## Zr2CN in R-3m, No. 166, neutral point defect O_i, 28-site supercell
r²SCAN results
density of states N(E) averaged over approximately E_F ± 0.4 eV: 0.198 states/eV per atom

## AgO4I in I4_1/a, No. 88
GGA-PBEsol results
remark: doubtful
density of states N(E) averaged over approximately E_F ± 0.4 eV: 0.115 states/eV per atom

## Si3C2Ge in I-4m2, No. 119
LDA results
density of states N(E) averaged over approximately E_F ± 0.4 eV: 0.195 states/eV per atom

## AgCuIn4 in I422, No. 97
LDA results
density of states N(E) averaged over approximately E_F ± 0.4 eV: 0.351 states/eV per atom